First-principles data

hexagonal SrZnOTe [P63mc] (+1.5% biaxial strain in the (10-10) plane) was studied in DFT (PBEsol), where its energy relative to the unstrained cell equals 2.700 meV/atom and its mean in-plane stress, positive in tension equals 1.238 GPa.
rhombohedral InGaS2 [R3m] (-1% uniaxial strain along [0001]) was studied in rVV10, where its energy relative to the unstrained cell equals 0.292 meV/atom and its uniaxial stress, positive in tension equals -0.386 GPa.
pyrite-type CdO2 (-2.4% biaxial strain in the (110) plane) was studied in vdW-DF-C09, where its energy relative to the unstrained cell equals 6.650 meV/atom and its mean in-plane stress, positive in tension equals -3.493 GPa.
monoclinic Ge2SSe3 [Cm] (-2.4% biaxial strain in the (001) plane) was studied in SevenNet-l3i5+D3(BJ) (machine-learned potential) (remark: doubtful: it relaxed to a cell whose proportions differ from the given one's by over 8%), where its energy relative to the unstrained cell equals 6.238 meV/atom and its mean in-plane stress, positive in tension equals -1.609 GPa.
orthorhombic GeSi3 [Pmmn] (-1.5% biaxial strain in the (001) plane) was studied in DFT (PBEsol), where its energy relative to the unstrained cell equals 4.785 meV/atom and its mean in-plane stress, positive in tension equals -2.522 GPa.
tetragonal zircon BiVO4 [I41/amd] (+2.25% biaxial strain in the (001) plane) was studied in vdW-DF-cx, where its energy relative to the unstrained cell equals 7.814 meV/atom and its mean in-plane stress, positive in tension equals 3.553 GPa.
Within GFN1-xTB (tight binding), trigonal SnGeSi [P-3m1] (+1.5% biaxial strain in the (0001) plane) is found to have an energy relative to the unstrained cell of 3.818 meV/atom and a mean in-plane stress, positive in tension of 1.534 GPa.
Within SevenNet-0 (machine-learned potential), wolframite-type ScTaO4 (+0.75% biaxial strain in the (010) plane) is found to have an energy relative to the unstrained cell of 1.209 meV/atom and a mean in-plane stress, positive in tension of 2.144 GPa.
Within WC, tetragonal MgScNO [P4/mmm] (-2.4% uniaxial strain along [001]) is found to have an energy relative to the unstrained cell of 6.176 meV/atom and a uniaxial stress, positive in tension of -8.132 GPa.
CsCl-type CoGa (+2% biaxial strain in the (111) plane) was studied in MACE-MPA-0 (machine-learned potential), where its energy relative to the unstrained cell equals 9.864 meV/atom and its mean in-plane stress, positive in tension equals 6.338 GPa.
Within r2SCAN+D3(BJ), ZnBiI [Cmcm] (+1.6% uniaxial strain along [001], other dimensions held) is found to have an energy relative to the unstrained cell of 1.429 meV/atom and a uniaxial stress, positive in tension of 0.786 GPa.
Within PET-OMat-S (machine-learned potential), trigonal CaCo2O6 [P-31m] (+0.75% uniaxial strain along [11-20]) is found to have an energy relative to the unstrained cell of 0.295 meV/atom and a uniaxial stress, positive in tension of 0.967 GPa.
monoclinic CdZn3S3Te [Cm] (+3% uniaxial strain along [100]) was studied in DFT (r2SCAN), where its energy relative to the unstrained cell equals 4.391 meV/atom and its uniaxial stress, positive in tension equals 2.050 GPa.
SnSi2Ge3 [Cm] (-1% biaxial strain in the (001) plane) was studied in rVV10, where its energy relative to the unstrained cell equals 2.000 meV/atom and its mean in-plane stress, positive in tension equals -1.271 GPa.
θ-TaN (-1.5% biaxial strain in the (10-10) plane) was studied in hybrid DFT (HSE06), where its energy relative to the unstrained cell equals 13.41 meV/atom and its mean in-plane stress, positive in tension equals -13.82 GPa.
rhombohedral InAl4N2P3 [R3m] (+2% biaxial strain in the (10-10) plane) was studied in SevenNet-l3i5 (machine-learned potential), where its energy relative to the unstrained cell equals 5.712 meV/atom and its mean in-plane stress, positive in tension equals 2.688 GPa.
Within DFT (PBEsol), cubic Pb2AlTaO6 [Fm-3m] (-2% biaxial strain in the (001) plane) is found to have an energy relative to the unstrained cell of 10.37 meV/atom and a mean in-plane stress, positive in tension of -6.938 GPa.
anatase TiO2 (+0.5% uniaxial strain along [110]) was studied in Buckingham (force field), where its energy relative to the unstrained cell equals 0.141 meV/atom and its uniaxial stress, positive in tension equals 0.800 GPa.
Within MACE-MPA-0 (machine-learned potential), MnPd2In [Fm-3m] (+1.5% biaxial strain in the (001) plane, other dimensions held) is found to have an energy relative to the unstrained cell of 5.252 meV/atom and a mean in-plane stress, positive in tension of 3.279 GPa.
cubic Cr6PdPtN2 [Fm-3m] (+4.5% shear strain between [001] and [110]) was studied in SevenNet-l3i5 (machine-learned potential), where its energy relative to the unstrained cell equals 4.001 meV/atom and its shear stress equals 2.507 GPa.
tetragonal YScIn2N4 [P4mm] (-3% uniaxial strain along [001]) was studied in PET-OMAD-S (machine-learned potential), where its energy relative to the unstrained cell equals 9.244 meV/atom and its uniaxial stress, positive in tension equals -8.139 GPa.
trigonal GaAl2As3 [P3m1] (-1% biaxial strain in the (10-10) plane) was studied in GFN1-xTB (tight binding), where its energy relative to the unstrained cell equals 1.579 meV/atom and its mean in-plane stress, positive in tension equals -1.140 GPa.
Within PET-OMAD-S (machine-learned potential), L12 TaRh3 [Pm-3m] (-3.6% uniaxial strain along [110]) is found to have an energy relative to the unstrained cell of 26.16 meV/atom and a uniaxial stress, positive in tension of -17.34 GPa.
Rh2O3(II)-type In2O3 (+0.75% uniaxial strain along [010]) was studied in r2SCAN+D4, where its energy relative to the unstrained cell equals 0.466 meV/atom and its uniaxial stress, positive in tension equals 1.635 GPa.